DFT results

r2SCAN run on MoFe2Pt in I-4m2 finished: E_form = 0.0 eV per atom
r²SCAN+rVV10 run on C4H4N4O2 in P21/c finished: E_above_hull = 386 meV per atom, crystal binding energy relative to isolated atoms = 4.76 eV per atom, ρ = 1.69 g cm⁻³